C6H2Cl3OTl [C2/c, No. 15] by r2SCAN+rVV10 shifted to the HSE06 gap => threshold energy for direct absorption of 1 per micrometer 3.47 eV, calculated absorption onset relative to the band gap 0.11 eV, threshold energy for direct absorption of 10 per micrometer 4.10 eV, coefficient of direct absorption for 589 nm light 0.00 per μm, ideal solar cell efficiency for a 0.5 μm thick absorber with direct absorption only 1.4 %